First-principles data

formula & case & functional & remark & result \\
\hline
amorphous In-Zn oxide (In:Zn = 1:5) & Zn atom (bonded to 5 O; 3.70 Å from the defect) at an O vacancy with one H 2.6 Å away (charge +1; as H on metal; the missing O was bonded to 1 In and 3 Zn; the metals nearest to the vacant site are Zn at 2.4 Å, Zn at 2.6 Å, Zn at 2.7 Å, In at 2.9 Å and Zn at 3.1 Å) & r2SCAN & such values missed their lab check; a learned potential made the glass; includes a lasting rearrangement of the glass & electric quadrupole interaction constant C_Q(⁶⁷Zn) -21.4 MHz; asymmetry parameter of the nuclear quadrupole interaction 0.46 \\
a-InGaZnO (In:Ga:Zn = 1:3:6) & Zn atom (neighbours O at 1.96, 1.98 and 2.05 Å; H at 1.58 Å; nearest metal Zn at 2.87 Å; 1.58 Å from the defect) at interstitial H (charge -1; as H on metal; nearest metals Zn at 1.6 Å, In at 2.2 Å, Zn at 2.6 Å, Ga at 2.7 Å and Ga at 3.1 Å) & HSE06 on r2SCAN geometries & such values missed their lab check; a learned potential made the glass; usually not the lowest form at this charge; includes a lasting rearrangement of the glass & electric quadrupole interaction constant C_Q(⁶⁷Zn) 25.2 MHz; asymmetry parameter of the nuclear quadrupole interaction 0.52 \\
amorphous GaZnO_x (Ga/Zn = 1/2) & Zn atom (bonded to 4 O; 3.35 Å from the defect) at an O vacancy holding one H (charge -1; as H on metal; the missing O was bonded to 1 Ga and 2 Zn; nearest metals Zn at 1.4 Å, Ga at 1.6 Å, Zn at 2.3 Å, Zn at 3.2 Å and Zn at 3.3 Å) & HSE06 on r2SCAN geometries & such values missed their lab check; a learned potential made the glass; metals trap two of the electrons, and in HSE06 such forms are almost never as stable as charge +1 & electric quadrupole interaction constant C_Q(⁶⁷Zn) 32.1 MHz \\
amorphous GaZnO_x (Ga/Zn = 1/5) & Zn atom (bonded to 4 O; 3.67 Å from the defect) at an O vacancy holding two H (charge 0; as two H on metals; the missing O was bonded to 4 Zn; nearest metals Zn at 2.0 Å, Zn at 2.1 Å, Zn at 2.4 Å, Zn at 2.8 Å and Zn at 2.9 Å) & LAK on r2SCAN geometries & such values missed their lab check; a learned potential made the glass; includes a lasting rearrangement of the glass & electric quadrupole interaction constant C_Q(⁶⁷Zn) 20.6 MHz \\